GaInAsSb (R3m, No. 160), (11-20) facet, 8.8 Å thick layer
functional: PBE
surface energy: 0.43 J/m²

Cu2SrO3 (Cmmm, No. 65), (100) facet, 5.9 Å thick layer
functional: r²SCAN
remark: doubtful: it includes the strain energy of another functional's geometry
surface energy: 1.01 J/m²

zinc blende AlN, (110) facet, 9.3 Å thick layer
functional: r²SCAN
remark: doubtful: it includes the strain energy of another functional's geometry
surface energy: 2.48 J/m²

Ga5As4Sb (R3m), (11-20) surface, 8.1 Å film
functional: WC
remark: doubtful: it includes the strain energy of another functional's geometry
surface energy: 0.61 J/m²

NiPdSi2 (P2_1/m, No. 11), (001) facet, 11.7 Å thick layer
functional: SevenNet-0 (machine-learned potential)
surface energy: 1.02 J/m²

Ag2CO3 (P21/m), (001) surface, 4.9 Å film
functional: r²SCAN
surface energy: 0.50 J/m²

In2Pt (Fm-3m, No. 225), (111) facet, 18.7 Å thick layer
functional: revPBE
remark: doubtful: it includes the strain energy of another functional's geometry
surface energy: 0.61 J/m²

ZnCdSSe (P3m1, No. 156), (11-20) facet, 6.1 Å thick layer
functional: r²SCAN
remark: doubtful: it includes the strain energy of another functional's geometry
surface energy: 0.32 J/m²

Ni2AuAlSb2 (R3m), (11-20) surface, 8.3 Å film
functional: PBEsol
surface energy: 1.05 J/m²

Ga2CuAgO4 (P-6m2, No. 187), (11-20) facet, 7.5 Å thick layer
functional: PBE
remark: doubtful: it includes the strain energy of another functional's geometry
surface energy: 1.13 J/m²

FeTeS (Pmn2_1, No. 31), (100) facet, 3.6 Å thick layer
functional: SevenNet-l3i5 (machine-learned potential)
surface energy: 0.44 J/m²

VTiHfN3 (P3m1, No. 156), (11-20) facet, 6.1 Å thick layer
functional: PBE
remark: doubtful
surface energy: 2.31 J/m²

HfZnO3 (R3c, No. 161), (11-20) facet, 10.6 Å thick layer
functional: PBE
remark: doubtful: it includes the strain energy of another functional's geometry
surface energy: 1.45 J/m²

MoWGeSi3 (Amm2, No. 38), (010) facet, 4.6 Å thick layer
functional: PET-OMAD-S (machine-learned potential)
surface energy: 2.05 J/m²

NbC (P6_3/mmc, No. 194), (0001) facet, 4.4 Å thick layer
functional: MACE-MPA-0 (machine-learned potential)
surface energy: 2.02 J/m²
lab value: NbC (Fm-3m): mean surface energy = 2.35 J/m²

bct Sn (I4/mmm, No. 139), (110) facet, 15.1 Å thick layer
functional: PBEsol
remark: doubtful: it includes the strain energy of another functional's geometry
surface energy: 0.46 J/m²
lab value: Sn (I41/amd): mean surface energy = 0.685 J/m² (solid-vapour, at the melting point)